Computed values

We ran PBEsol on hexagonal BN in P-6m2 (remark: doubtful) and found that its hole mass (harmonic mean over directions) is 0.905 m_e.

When a Ge-on-Al substitution (site 2 of 3) in rhombohedral ordered Ga0.5Al1.5O3 in R3 (1/12 substitution) is calculated with PBEsol, the lattice constant a is 4.865 Å, the lattice constant c is 13.22 Å, the mean distance from the doped site to its 6 nearest neighbours is 2.065 Å and the change in volume per atom is 2.130 %.

When a (1 1 0) slab of tetragonal Fe2NiRu in P4/mmm (8.4 Å slab) is calculated with SevenNet-0 (machine-learned potential), the surface energy is 1.42 J/m2.

We ran PBE on a (11-20) slab of trigonal Al3N4Y in P3m1 (6.5 Å slab) and found that its surface energy is 1.15 J/m2.

When a neutral Te monovacancy (next to 2 Ag, 3 Ta and 7 Te) in monoclinic AgLiTa2Te6 in C2/m (30-atom supercell, referenced to the pure elements) is calculated with PBE (remark: doubtful: it includes the strain energy of another functional's geometry), the formation energy is 1.11 eV.

We ran PET-OMat-S (machine-learned potential) on Al5PSb3As in Cm and found that its bulk modulus is 57 GPa.

We ran PBE on orthorhombic ordered Zr0.5Ti0.5Si in Pmn21 and found that its volume is 16.4 Å³/atom.

When orthorhombic ordered Sb2Se2.5S0.5 in Pmn21 is calculated with r²SCAN+D3(BJ), the electron effective mass is 0.40 m_e.

We ran PBE+D3(BJ) on a Br-on-Te substitution (site 1 of 2) in trigonal Mo3Se6Te2W in P3m1 (1/6 substitution) and found that its lattice constant a is 3.320 Å, its lattice constant c is 25.99 Å, its mean distance from the doped site to its 3 nearest neighbours is 2.612 Å and its change in volume per atom is -0.716 %.

When Y2ScAlN4 in R3m is calculated with HSE06, the calculated band gap is 1.25 eV.

When a (1 0 0) slab of tetragonal AlGa2Sb3 in I-4m2 (4.4 Å slab) is calculated with PBE+D4, the ionization potential is 5.00 eV.

We ran PBE on a Sn-on-Ga substitution (site 1 of 2) in monoclinic As4BGa2In in Pm (1/8 substitution) and found that its calculated gap between filled and empty levels is 0.000 eV.

When a sheet of Bi2BrCl2I3 is calculated with LAK (remark: doubtful: it includes the strain energy of another functional's geometry), the energy of mixing from Bi2Br3I3 and Bi2Cl3I3 as such sheets is -0.011 meV/atom.

We ran HSE06@PBE on a two-dimensional crystal of monoclinic ordered InSe0.75S0.25 in Cm (thickness of 2 layers) and found that its calculated band gap is 1.72 eV.

We ran PBEsol on a (110)-cut slab of NiPd (~8 Å thick ({100} of the parent cubic lattice), outermost Ni replaced by Au) and found that its density of states within about 0.2 eV of the Fermi level is 1.376 states/eV per atom, its spin polarisation near the Fermi level is -58.23 % and its largest spin moment on one atom is 0.820 μB.

When a (3 1 1) slab of Rh (9.1 Å slab) is calculated with BLYP, the work function is 4.40 eV. When Rh (Fm-3m) is measured, the work function is 4.6 eV (photoelectric).

When a (0 1 0) slab of monoclinic BaS2Sn in P21/c (12.1 Å slab) is calculated with PBEsol, the ionization potential is 3.77 eV.

When triclinic HfO8RuTaTi in P-1 is calculated with SevenNet-0 (machine-learned potential) (remark: doubtful: the cell and its end members may not have kept one structure), the energy of mixing from HfTaTi2O8 and HfTaRu2O8 in the C2/m structure is -20.70 meV/atom.

When an As-on-Te substitution in a sheet of MoTe2 (4.17% As-doped) is calculated with PBE, the height between the outermost atoms is 3.760 Å, the mean distance from the doped site to its 3 nearest neighbours is 2.582 Å and the change in area per atom is -0.803 %.

When a two-dimensional crystal of Janus PtSSe in P3m1 (1L) is calculated with optB88-vdW, the calculated smallest direct gap is 1.610 eV.

When monoclinic ordered TiS0.25Se1.75 in Pm is calculated with PBE+D3(BJ), the density of states within about 0.4 eV of the Fermi level is 0.402 states/eV per atom.

We ran PBE0@PBE on a (11-20) slab of GaN (11.1 Å slab) and found that its calculated smallest direct gap is 3.785 eV. In experiments on bulk GaN (wurtzite, P63mc), the band gap is 3.44 eV (300 K).

We ran RPBE on a La-on-Ta substitution in a sheet of S4TaW (1/6 substitution) and found that its work function is 5.69 eV.

We ran LDA (VWN) on a (10-10)-cut slab of Co (thickness ≈ 11 Å) and found that its density of states within about 0.2 eV of the Fermi level is 0.961 states/eV per atom, its spin polarisation near the Fermi level is -67.82 % and its largest spin moment on one atom is 1.799 μB.